Bi24V2O41 in P222, orthorhombic, Cd_{Bi} by the study of a defect (r²SCAN, against HSE06's band edges) → defect formation energy at mid-gap under the most favorable growth conditions 0.00 eV
Na3Ca3AlP4 in P63mc, hexagonal, Ni_{Al} by the study of a defect (r²SCAN, against HSE06's band edges) → defect formation energy at mid-gap under the most favorable growth conditions 1.05 eV
Cd4Te2SeS in I-42m, tetragonal, Be_{i} by the study of a defect (r²SCAN+rVV10, against HSE06's band edges) → defect formation energy at mid-gap under the most favorable growth conditions 1.61 eV, energy to form the interstitial from its elemental reservoir at a mid-gap Fermi level 0.71 eV
SrCaMgP2 in Cmc21, orthorhombic, La_{Ca} by the study of a defect (r²SCAN, against HSE06's band edges) → defect formation energy at mid-gap under the most favorable growth conditions 0.05 eV